[r2SCAN+D3(BJ)] Cd6Se5Te3Zn2 in P3m1, #156, Sb incorporated on the Se sublattice (SbSe) (site 2 of 5), 1 in 15 (remark: doubtful): net spin moment of the cell = 0.454 μB, largest spin moment on one atom = 0.100 μB
[r2SCAN] HgZn2S3 in Fdd2: lattice constant a = 7.882 Å, lattice constant b = 23.65 Å, lattice constant c = 11.06 Å, density = 5.509 g/cm³, mean distance to the nearest neighbour = 2.368 Å, shortest distance between two atoms = 2.319 Å
[HSE06] P6Sc5Y in C2/m, #12: density of states within about 0.4 eV of the Fermi level = 0.079 states/eV per atom
[r2SCAN+SOC] B2Ta2W in P4/mbm, #127, (100) slab, 18.2 Å film: surface energy = 3.94 J/m²